DFT results

r2SCAN+rVV10 run on (101) surface of α-cristobalite SiO2 with 4.9 Q³ silanols/nm², band of the Si-O stretch of OH bonded to Si (mixed with the wag of SiH2 bonded to N and O; the lower in wavenumber of 2 such; 2 modes per cell) at the reacting site after the step O-SiMe3* + SiH2(NEt2)2 → O-SiH2(NEt2)* + SiMe3(NEt2) (earlier: SiMe3(NMe2) binds at O-H and loses NMe2 as HNMe2), slab model with a cell area of 1.6 nm² (remark: such values missed their lab check in r2SCAN+rVV10; the product may have lower forms) finished: lowest harmonic normal-mode frequency within the band = 908 1/cm, maximum harmonic wavenumber among the band's modes = 913 1/cm